crystal, theory, remark, result
elementary step AlH3Cl* + * → AlH2Cl* + H* on Mo(110), harmonic transition-state theory on optB88-vdW//rev-vdW-DF2, "the same calculation in rev-vdW-DF2 missed its lab check on barriers; the program warned about an electronic state; the barrier may be too low, as DFT didn't follow the whole path", "log10 of the backward rate constant in s⁻¹ (300 °C, per site at unit coverages) 4.4"
"SiN(C(CH3)(NCH3))(CH3)* + Cl* formation from SiClN(C(CH3)(NCH3))(CH3)* on (110)-oriented, Ru/Si-terminated RuSi in its CsCl-type phase", harmonic transition-state theory on optB88-vdW//rev-vdW-DF2, the same calculation in rev-vdW-DF2 missed its lab check on barriers; the surface itself rearranges; a lower minimum than the products' lies just after the saddle, "log10 of the backward rate constant in s⁻¹ (300 °C, per site at unit coverages) 11.7"
the reaction CHOH* → HCO* + H* on Si-terminated tetragonal MoSi2(112), harmonic transition-state theory on RPBE//rev-vdW-DF2, -, "log10 of the backward rate constant in s⁻¹ (300 °C, per site at unit coverages) 3.3"
Co(CH2CHCH)(CO)3* → Co(CO)3* + CH2CHCH* on Co/Si-terminated CoSi(100), harmonic transition-state theory on r2SCAN+rVV10//rev-vdW-DF2, "the same calculation in rev-vdW-DF2 missed its lab check on barriers; no saddle, as the path falls straight to the products; the slab's lower magnetic state isn't used", "log10 of the backward rate constant in s⁻¹ (300 °C, per site at unit coverages) 4.4"
CCCCC* → CCC* + C2* on Al/Co-terminated CoAl(110), harmonic transition-state theory on rev-vdW-DF2, this method missed its lab check on barriers; the program warned about an electronic state, "log10 of the backward rate constant in s⁻¹ (300 °C, per site at unit coverages) 1.8"
decomposition of surface-bound CHC to surface CH and a C adatom on Si-terminated tetragonal WSi2(112), harmonic transition-state theory on rev-vdW-DF2, this method missed its lab check on barriers; the surface itself rearranges; a much lower path may exist, "log10 of the backward rate constant in s⁻¹ (300 °C, per site at unit coverages) -0.2"
reaction Ti(N(CH3)2)4* → Ti(CH3NCH2)(N(CH3)2)3* + H* on Si-terminated TiSi(210) (axes b < c < a), harmonic transition-state theory on RPBE//rev-vdW-DF2, -, "log10 of the backward rate constant in s⁻¹ (300 °C, per site at unit coverages) 13.1; log10 of the reaction probability per collision from the gas (300 °C) -22.0"
NbBr2* + H* → NbBr* + HBr* on Si-terminated NbSi2(10-12), harmonic transition-state theory on rev-vdW-DF2, this method missed its lab check on barriers, "log10 of the backward rate constant in s⁻¹ (300 °C, per site at unit coverages) 12.1"
step in which adsorbed MoBr4 and adsorbed SiCl3 react to give adsorbed MoBr3 and adsorbed SiBrCl3 on Si-terminated Mo3Si(110), harmonic transition-state theory on r2SCAN+rVV10//rev-vdW-DF2, "the same calculation in rev-vdW-DF2 missed its lab check on barriers; an adsorbed state has a lower form, perhaps behind a barrier; a lower minimum than the products' lies just after the saddle", "log10 of the backward rate constant in s⁻¹ (300 °C, per site at unit coverages) 10.2"
the reaction NH3* + Cl* → NH2* + HCl* on Si-terminated NiSi2(111), harmonic transition-state theory on r2SCAN+rVV10//rev-vdW-DF2, the same calculation in rev-vdW-DF2 missed its lab check on barriers, "log10 of the backward rate constant in s⁻¹ (300 °C, per site at unit coverages) 13.1"
NH3* + F* → NH2* + HF* on γ-TiAl(110) (Al termination), harmonic transition-state theory on RPBE//rev-vdW-DF2, -, "log10 of the backward rate constant in s⁻¹ (300 °C, per site at unit coverages) 8.1"
Al(CH3)3* + RhCl(CO)2* → Al(CH3)3Cl* + Rh(CO)2* step on the (110) surface of RhAl with mixed Al/Rh termination, harmonic transition-state theory on optB88-vdW//rev-vdW-DF2, the same calculation in rev-vdW-DF2 missed its lab check on barriers; a pose with a barely broken bond is lower, "log10 of the backward rate constant in s⁻¹ (300 °C, per site at unit coverages) 8.6"